zirconium molybdenum tin selenide ZrMoSnSe6 (P3m1); rev-vdW-DF2; cell volume per atom 24 Å³/atom
B4MoNbReV (Amm2); DFT-PBEsol; cell volume per atom 10 Å³/atom
NiAgSn6 intermetallic (R-3); DFT (LDA); mean density of states in a window of roughly ±0.4 eV centred on EF 0.431 states/eV per atom
Cs2LiBiI6 (Fm-3m); DFT-r2SCAN; cell volume per atom 44 Å³/atom
AgCo4Ni3 (P3m1), -0.75% biaxial strain in the (0001) plane; BEEF-vdW; mean density of states in a window of roughly ±0.2 eV centred on EF 1.111 states/eV per atom; spin polarisation near the Fermi level -71.53 %; maximum site-projected spin moment 1.735 Bohr magnetons; E_strain 1.678 meV atom⁻¹; mean biaxial stress (tension positive) -2.967 GPa
Fe3Se3S (R-3m); DFT-PBEsol (remark: doubtful); incompressibility 82 GPa
Ti2MoCo intermetallic (Fm-3m); DFT-PBEsol; cell volume per atom 14 Å³/atom
NiSb2Se6 (C2/m); rVV10 (remark: without LO-TO splitting); highest-frequency Γ mode without LO–TO splitting 260 cm⁻¹